DFT results

Calculations on ZrO<sub>2</sub> (polar orthorhombic Pca2₁) doped with Nd on 6.25% of the cation sublattice and charge-balanced by vacancies on 1.56% of O sites ((111) film at 0% biaxial strain, one quasi-random Zr30Nd2O63 cell) with r2SCAN+rVV10 yield a mean Bader charge of Nd of 2.20 e, a mean Bader charge of Zr of 2.68 e and a mean Bader charge of O of -1.35 e.
Calculations on one Ne atom on free-standing monolayer h-BN with a triangular nine-atom hole (six B and three N) whose 9 rim atoms each carry one H (in its physisorption well) with HSE06-D3(BJ) on r2SCAN+rVV10 geometries yield a calculated gap between the filled and empty levels at Γ (in a periodic sheet of 96 atoms) of 5.26 eV.